{"formula": "TiNBr3 adsorbed on the N/Ti termination of TiN(100)", "xc": "rev-vdW-DF2", "sum of net atomic Bader charges over the adsorbate [e]": -1.24, "work function change upon adsorption at one adsorbate per 1.07 nm² [eV]": 1.57, "highest harmonic vibrational frequency of the adsorbate [cm^-1]": 773}